DFT results

r²SCAN+rVV10 gives Ti3WSe3Te5 (P3m1) a density of states N(E) averaged over approximately EF ± 0.4 eV of 0.372 states/eV per atom.
DFT (PBEsol) gives orthorhombic BaCaZn2Sn2 (Imm2, orthorhombic) a density of states N(E) averaged over approximately EF ± 0.4 eV of 0.326 states/eV per atom.
DFT (r2SCAN) predicts that trigonal Ba6NiCu (P-31c, trigonal) has a density of states N(E) averaged over approximately EF ± 0.4 eV of 0.939 states/eV per atom, a G_Hill of 6.83 GPa, an isotropic Young's modulus in the Voigt–Reuss–Hill (VRH) scheme of 17.14 GPa, a c11 of 20.75 GPa, a c12 of 6.94 GPa and a c13 of 5.78 GPa.
DFT (r2SCAN) gives tetragonal LaY3Ag4O4 (I4mm, tetragonal) (under biaxial strain of -2% in the (100) plane) a density of states N(E) averaged over approximately EF ± 0.4 eV of 0.190 states/eV per atom, a total energy per atom referenced to zero strain of 8.324 meV per atom and an average in-plane normal stress (+ tensile, − compressive) of -3.467 GPa.
DFT-LDA predicts that tetragonal WTiO4 (I4_1md, tetragonal) has a density of states N(E) averaged over approximately EF ± 0.4 eV of 0.522 states/eV per atom.
vdW-DF3-opt2 gives IrRh2Pt12 (I4/m) (at 5 GPa) a density of states N(E) averaged over approximately EF ± 0.4 eV of 1.516 states/eV per atom.
DFT (PBEsol) gives tetragonal TbPtAs (P4_2/mmc, tetragonal) a density of states N(E) averaged over approximately EF ± 0.4 eV of 2.426 states/eV per atom, a spin polarization ratio near the Fermi energy of -77.41 %, a largest atomic spin magnetic moment of 5.734 Bohr magnetons and a relative energy vs. F-43m ordering of 352.1 meV per atom.
hybrid DFT (HSE06) gives tetragonal Rh2Pt2Ni3Al7 (P4/mmm, tetragonal) a density of states N(E) averaged over approximately EF ± 0.4 eV of 0.267 states/eV per atom.